First-principles data

| formula | symmetry | system | method | remark | result |
|---|---|---|---|---|---|
| Rb2PtC2 | P-3m1 | - | r2SCAN meta-GGA | - | total magnetic moment per atom 0.0 Bohr magnetons per atom |
| Bi2In2Te5 | P-3m1 | - | r2SCAN+rVV10 | - | density 7.28 g/cm^3; energy relative to competing phases 31 meV/atom; cohesion energy 2.86 eV atom⁻¹; Fermi-level density of states 0.29 per eV per atom |
| BeHfTe | Cmcm | - | r2SCAN meta-GGA | - | density 8.41 g/cm^3; energy relative to competing phases -35 meV/atom; cohesion energy 4.80 eV atom⁻¹; Fermi-level density of states 0.23 per eV per atom |
| Y5SbTe4 | I4/mmm | - | r2SCAN+rVV10 | - | formation energy from the elements -1.5 eV atom⁻¹ |
| ZrGe | P213 | (100) surface | r2SCAN meta-GGA | - | WF 4.4 eV |
| ZnPS3 | R-3 | temperature: 300 | Boltzmann equation in PET-MAD, on a structure that the potential relaxed and DFT didn't | - | isotropic average of the lattice thermal conductivity κl at 300 K from MLP-based BTE calculations 1.15 W/(m·K); direction-averaged LTC in the isotopically pure limit at 300 K (MLP-based phonon BTE) 1.16 W/(m·K); average fractional linewidth Γ/ω at T = 300 K from the phonon BTE with an ML potential 6.98 %; wave-like tunneling fraction of κL at 300 K from the Boltzmann transport equation with a machine learning potential 17.74 %; four-phonon scattering rate normalized to the total rate for heat-carrying phonons at 300 K (BTE with MLP force constants) 9.3 %; mean free path above which phonons carry half of the heat at 300 K (Boltzmann transport, machine-learned potential) 11.0 nm |
| orthorhombic LaTiO3 | Pnma | - | r2SCAN meta-GGA | only rough, in a semimetal | middle principal plasma frequency normalised by the highest 0.93 |
| Ag2Al2SeS3 | C2 | - | HSE06 hybrid DFT | - | formation energy from the elements -0.9 eV atom⁻¹ |
| Al3O3(PO4) | R3m | temperature: 300, mass of: Al, mass: 138.9 | Boltzmann equation in the hybrid HSE06, with Al's mass set to 138.9 | - | wave-like tunneling fraction of κL at 300 K from the HSE06 Boltzmann transport equation with one element's atomic mass altered 2.06 %; proportion of heat-carrying phonon scattering due to 4-phonon interactions at 300 K (Peierls-Boltzmann equation, HSE06 hybrid functional, one element assigned a different mass) 9.9 %; κL-weighted median phonon MFP at 300 K (HSE06 BTE, one element's atomic mass modified) 60.0 nm; lattice thermal conductivity along the a axis at 300 K from the Boltzmann transport equation using HSE06, with the mass of one element altered 12.24 W/(m·K); BTE-calculated LTC along the b axis at 300 K using the HSE06 hybrid functional with one element assigned a different mass 12.24 W/(m·K); κ_lat,c (300 K, BTE, HSE06, mass substitution on one element) 11.64 W/(m·K) |
| NdScI3 | C2/m | - | r2SCAN+rVV10 | - | formation energy from the elements -1.2 eV atom⁻¹ |
| KInO | C2/m | - | HSE06 hybrid DFT | - | calculated smallest direct gap 1.43 eV |
| La4CoNi | Pmc2_1 | - | r2SCAN meta-GGA | - | cell volume per atom 27 Å^3/atom |